r2SCAN+U predicts that IrV2O5 in Cc has a V/N of 10.5 Å3/atom.
DFT-r2SCAN gives CuInO in #139 a magnetization M of 0.00 μB per atom.